{"formula": "CH2CH2OH adsorbed on the (111) surface of Ir precovered with 2.5 Me-amd per nm²", "case": "1.61 nm² cell, Me-amd: N,N'-dimethylacetamidinate", "xc": "r2SCAN+rVV10//rev-vdW-DF2", "remark": "the same calculation in rev-vdW-DF2 missed its lab check on clean surfaces", "formation energy (against CH4(g), H2O(g) and H2(g)) [eV]": 1.51}
{"formula": "wurtzite zinc(II) oxide", "sg": "P63mc", "case": "Ag–Ga defect pair (Ag_Zn–Ga_Zn), charge +1, spin 1/2, about C1 symmetry, nucleus: Ag with 4 O at 2.08 to 2.43 Å, part of the defect and with the most spin", "xc": "HSE06", "remark": "transition-metal guests' couplings missed their lab check; the orbital term is left out, and may be large", "isotropic ¹⁰⁷Ag hyperfine coupling a [MHz]": 81.3, "axial ¹⁰⁷Ag hyperfine coupling b (A∥ = a + 2b) [MHz]": 28.1}
{"formula": "α-aluminum oxide", "case": "F–vacancy defect pair (F_O–V_O), total spin moment of 0 μB in the +1 charge state and 1 μB in the 0 charge state, with a metastable structure in the +1 charge state", "xc": "DD-r2SCAN", "transition level above valence band (+1/0) [eV]": 7.79, "transition level below conduction band (+1/0) [eV]": 2.36}
{"formula": "amorphous SiO2 on (001) β-Ga2O3", "case": "O atom (bonded to 3 Ga at 1.84 to 1.96 Å; 5.1 Å into the β-Ga2O3 from the interface) in a stack", "xc": "HSE06", "remark": "one small model of the interface", "intrinsic-atomic-orbital (IAO) charge of O (ground state) [e]": -0.77}
{"formula": "a single Al adatom at a close-packed step of Au(100)", "xc": "transition-state theory on r2SCAN+rVV10", "remark": "this method missed its lab check on barriers; the prefactor is assumed, and may be tenfold off", "rate per path of descending the step by exchange (25 °C) [s⁻¹]": 1e+06, "rate per path of descending the step by exchange (100 °C) [s⁻¹]": 2.4e+07, "rate per path of descending the step by exchange (250 °C) [s⁻¹]": 9.1e+08, "rate per path of descending the step by exchange (400 °C) [s⁻¹]": 6.9e+09}
{"formula": "monoclinic (P21/c) ZrO2 with Na on 6.25% of the cation sites and compensating vacancies on 4.69% of the O sites", "case": "stress-free, one quasi-random Zr30Na2O61 cell", "xc": "PBEsol", "remark": "not checked against measurements", "mean optical permittivity": 5.06}
{"formula": "SiC (silicon carbide)", "sg": "F-43m", "case": "Sc substituting for Si at the Si core of a 30° Shockley partial, Burgers vector 1/6⟨112⟩, line along ⟨110⟩, glide plane (111), core structure: glide set, with its core atoms paired along the line, one defect per 12.3 Å of line", "xc": "r2SCAN", "remark": "this method missed its lab check in Si", "binding energy to the dislocation (positive if they attract, Fermi level at mid-gap, charge +1 at the core and -1 in the bulk) [eV]": 1.54, "binding energy to the dislocation (positive if they attract, charge 0) [eV]": 1.62, "binding energy to the dislocation (positive if they attract, charge -1) [eV]": 1.15}
{"formula": "bare monoclinic HfO2(001)", "case": "C atom (bonded to 2 H, C and Ga, and to Hf of the surface) of intact adsorbed GaEt3, coverage 0.95 per nm²", "xc": "r2SCAN ΔSCF on r2SCAN+rVV10 geometries", "remark": "its lab check passed, but had no case like this; the surface is metastable, as it has a lower form", "core-level C 1s binding energy (from the vacuum level of the adsorbate-free surface, calibrated to one measured line) [eV]": 289.27}